First-principles data

| Formula | Symmetry | System | Theory | Shortest B–Si bond length, q = 0 [angstrom] | Distance of the B atom from the lattice site, charge 0 [angstrom] |
|---|---|---|---|---|---|
| 3C-SiC | F-43m | boron at the carbon position | r²SCAN | 1.92 | 0.05 |